{"formula": "Y3LuS4Te2", "sg": "P-1", "case": "P-1 order with 43% unlike pairs", "xc": "r2SCAN", "hole effective mass (harmonic mean over directions) [m0]": 0.379, "energy relative to the C2 ordering [meV atom⁻¹]": 0.662}
{"formula": "SrSiCl6", "sg": "No. 225", "xc": "HSEsol+SOC", "remark": "doubtful", "hole effective mass (harmonic mean over directions) [m0]": 2.121}
{"formula": "tetragonal SrSnO3", "sg": "I4/mcm", "case": "-3.6% uniaxial strain along [110]", "xc": "r2SCAN+D3(BJ)", "remark": "doubtful", "hole effective mass (harmonic mean over directions) [m0]": 1.458}
{"formula": "Li9NTe3", "sg": "No. 221", "xc": "LAK", "hole effective mass (harmonic mean over directions) [m0]": 0.606, "median ħω of optical transitions [eV]": 5.938}
{"formula": "wurtzite CdTe", "sg": "No. 186", "case": "+1.5% shear strain between [0001] and [11-20]", "xc": "GLLB-SC", "hole effective mass (harmonic mean over directions) [m0]": 0.235, "measured": "unstrained CdTe (F-43m): hole mass 0.72 m_e"}
{"formula": "ScGaWO6", "sg": "No. 163", "xc": "PBEsol", "remark": "doubtful", "hole effective mass (harmonic mean over directions) [m0]": 2.819}
{"formula": "Y3GaO6", "sg": "No. 36", "xc": "r2SCAN", "remark": "doubtful", "hole effective mass (harmonic mean over directions) [m0]": 1.901}
{"formula": "GaBr2I", "sg": "No. 12", "case": "on the lattice of ScBr2I", "xc": "r2SCAN+D3(BJ)", "hole effective mass (harmonic mean over directions) [m0]": 1.119, "Hill shear modulus [GPa]": 7.24, "Young's modulus (Voigt–Reuss–Hill average) [GPa]": 17.69, "Poisson's ratio from the Hill-averaged bulk and shear moduli": 0.223}